First-principles data

GeHf5N8 in R-3m; PET-OMat-S (machine-learned potential); shear modulus (VRH average) 70.21 GPa; modulus of elasticity (Hill average) 188.9 GPa; elastic stiffness coefficient c11 349.3 GPa; elastic stiffness coefficient c12 155.7 GPa; elastic stiffness coefficient c13 128.1 GPa; elastic stiffness coefficient c33 313.3 GPa
ordered Sn0.5Ge0.5S in P4/mmm; MACE-MPA-0 (machine-learned potential); shear modulus (VRH average) 26.08 GPa; modulus of elasticity (Hill average) 69.22 GPa; elastic stiffness coefficient c11 98.97 GPa; elastic stiffness coefficient c12 71.51 GPa; elastic stiffness coefficient c13 27.53 GPa; elastic stiffness coefficient c33 148.9 GPa
ordered CuMnP0.5As0.5 in P4mm; PET-OMat-S (machine-learned potential); shear modulus (VRH average) 39.66 GPa; modulus of elasticity (Hill average) 104.9 GPa; elastic stiffness coefficient c11 149.9 GPa; elastic stiffness coefficient c12 53.73 GPa; elastic stiffness coefficient c13 73.28 GPa; elastic stiffness coefficient c33 201.4 GPa
ScYTa2O8 in C2; SevenNet-l3i5 (machine-learned potential); shear modulus (VRH average) 59.12 GPa; modulus of elasticity (Hill average) 156.8 GPa; Poisson's ratio νH in the Hill approximation 0.326; speed of sound (longitudinal, polycrystalline) 5.639 km s⁻¹; aggregate shear-wave velocity VS 2.866 km s⁻¹; Debye temperature from elastic constants 417.8 K
ordered Sc0.75In0.25N in Cmmm; MACE-MPA-0+D3(BJ) (machine-learned potential); shear modulus (VRH average) 144.5 GPa; modulus of elasticity (Hill average) 352.2 GPa; Poisson's ratio νH in the Hill approximation 0.218; speed of sound (longitudinal, polycrystalline) 8.511 km s⁻¹; aggregate shear-wave velocity VS 5.109 km s⁻¹; Debye temperature from elastic constants 746.3 K
ScN in Fm-3m, in the unit cell of InN; SevenNet-l3i5 (machine-learned potential); shear modulus (VRH average) 88.71 GPa; modulus of elasticity (Hill average) 208.3 GPa; elastic stiffness coefficient c11 173.4 GPa; elastic stiffness coefficient c12 73.04 GPa; elastic stiffness coefficient c44 129.8 GPa; Poisson's ratio νH in the Hill approximation 0.174
HfSi in Cmmm, in the unit cell of TiSi; PET-MAD-S 1.6 (machine-learned potential); shear modulus (VRH average) 84.23 GPa; modulus of elasticity (Hill average) 223.8 GPa; Poisson's ratio νH in the Hill approximation 0.328; speed of sound (longitudinal, polycrystalline) 5.280 km s⁻¹; aggregate shear-wave velocity VS 2.670 km s⁻¹; Debye temperature from elastic constants 365.3 K
Pd in Fm-3m; MACE-MPA-0 (machine-learned potential); shear modulus (VRH average) 46.28 GPa; modulus of elasticity (Hill average) 125.1 GPa; elastic stiffness coefficient c11 170.7 GPa; elastic stiffness coefficient c12 125.5 GPa; elastic stiffness coefficient c44 74.48 GPa [observed: shear modulus 43.6 GPa (fcc), Young's modulus 123 GPa (polycrystal, 293 K), C11 222.13 GPa (single crystal, 293 K, ultrasonic), C12 176.04 GPa (single crystal, 300 K), C44 71.7 GPa (fcc, 298 K)]
RuLiGa2 in Fm-3m; PET-OMAD-S (machine-learned potential); shear modulus (VRH average) 37.36 GPa; modulus of elasticity (Hill average) 101.4 GPa; elastic stiffness coefficient c11 131.5 GPa; elastic stiffness coefficient c12 111.4 GPa; elastic stiffness coefficient c44 82.44 GPa; Poisson's ratio νH in the Hill approximation 0.357
Fe3CoPdCu in Amm2; EAM (force field); shear modulus (VRH average) 41.18 GPa; modulus of elasticity (Hill average) 112.5 GPa
PbSi2Ge3 in C2221; MACE-MPA-0 (machine-learned potential); shear modulus (VRH average) 23.70 GPa; modulus of elasticity (Hill average) 61.95 GPa; maximum zone-centre vibrational frequency of the computational cell 292.2 cm-1; relative energy vs. I-4m2 ordering 8.853 meV atom⁻¹
Fe2Co3Pt in Cmmm; EAM (force field) (remark: doubtful: the cell is unstable against strain in DFT); shear modulus (VRH average) 77.81 GPa; modulus of elasticity (Hill average) 209.4 GPa; Poisson's ratio νH in the Hill approximation 0.345; speed of sound (longitudinal, polycrystalline) 5.306 km s⁻¹; aggregate shear-wave velocity VS 2.578 km s⁻¹; Debye temperature from elastic constants 382.9 K